Simulation summary

Sr2GaO4 (I4/mmm) | r²SCAN | ρ_calc 5.38 g/cm3 | energy relative to the most stable decomposition products 97 meV atom⁻¹ | cohesion energy 4.99 eV per atom | DOS at E_F 0.44 per eV per atom
Ta3S2 (I4/mmm), non-spin-polarized | r2SCAN+D4 | E_f -0.75 eV per atom